DFT results

| Crystal | Symmetry | System | Functional | Remark | Surface energy [J/m2] |
|---|---|---|---|---|---|
| Pt4Cu3Al3 | #156 | (11-20) surface, 4.2 Å thick layer | WC | doubtful: it includes the strain energy of another functional's geometry | 1.68 |